Calculated properties

Crystal  Space group  Case  Method  Theoretical smallest direct gap [eV]  experiment
rock-salt magnesium selenide  Fm-3m, no. 225  sheared by +5.4% between the [110] and [001] axes  evGW@r2SCAN  4.176  unstrained MgSe (zinc blende, F-43m): band gap 4.05 eV (300 K)
Hg4Mg2Se3S3  P1, no. 1  -  PBEsol  0.406  -